Simulation summary

Q: What does DD-PBE0 on HSE06 geometries give for a pair made of Zr-site Sc and O-site Cl in m-zirconia (charge -1, spin 1/2, on the O site with 3 Zr at a mean 2.09 Å, about C1 symmetry, nucleus: Zr with 7 O at 2.05 to 2.30 Å, 5.6 Å from the atom with the most spin) (remark: hardly checked against measurements for such a metal; the orbital term is left out, and may be large; the isotropic part lacks core polarization)?
A: The axial ⁹¹Zr hyperfine coupling b (A∥ = a + 2b) is 0.36 MHz.